Computed values

At the optB86b-vdW level, alpha-CdSO4 (Pmn2_1) shows a formation energy of -1.4 eV/atom. In the lab, it shows a formation enthalpy of -933.4 kJ/mol (single crystal, 298 K).